Calculated properties

(110) CoRuSc2 surface in P4/mmm, thickness t = 4.4 Å; PBEsol+SOC; work function: 3.6 eV
(110) AlMg3Sr4 surface in P4/mmm, thickness t = 11.4 Å; r2SCAN meta-GGA; work function: 2.7 eV